Simulation summary

crystal; symmetry; system; functional; remark; result
Y2In; P63/mmc; (11-20) surface; RPBE; on (11−20), next to Y; "barrier to splitting gaseous CH4 in RPBE 0.788 eV; transition-state energy for splitting CH4 in RPBE 0.79 eV; energy of CH4's fragments side by side in RPBE -0.31 eV"
Cu2Dy3Ga3; Cmcm, #63; (010) surface plane; RPBE; on (010), C next to Dy, H to Cu and Dy; "barrier to splitting gaseous CH4 in RPBE 1.217 eV; transition-state energy for splitting CH4 in RPBE 1.22 eV; energy of CH4's fragments side by side in RPBE 0.70 eV"
Hf5Ge3; P63/mcm; (0001) surface; RPBE; on the Hf side of (0001), next to Hf; "barrier to splitting gaseous CH4 in RPBE 0.49 eV; transition-state energy for splitting CH4 in RPBE 0.49 eV; energy of CH4's fragments side by side in RPBE -0.99 eV"
AlFe; P4/mmm, #123; (110) surface plane; RPBE; on (110), next to Fe; "barrier to splitting gaseous CH4 in RPBE 1.557 eV; transition-state energy for splitting CH4 in RPBE 1.56 eV"
B5Cu3Pt9; P-62m, #189; (10-10) surface plane; RPBE; on the PtCu side of (10−10), next to Pt; "barrier to splitting gaseous CH4 in RPBE 1.07 eV; transition-state energy for splitting CH4 in RPBE 1.07 eV; energy of CH4's fragments side by side in RPBE 0.29 eV"